Simulation summary

With r²SCAN+rVV10, we obtain for W3Mo2O15 in P21/m a net spin moment of 0.00 μ_B/atom. With r2SCAN, we obtain for cubic Sc7ThN8 in Fm-3m a net spin moment of 0.00 μ_B/atom. Calculations on orthorhombic LaAcN2 in Pmm2 with r²SCAN+rVV10 yield a net spin moment of 0.00 μ_B/atom. With r²SCAN+rVV10, we obtain for Zn3In6P8 in I-4m2 a net spin moment of 0.00 μ_B/atom.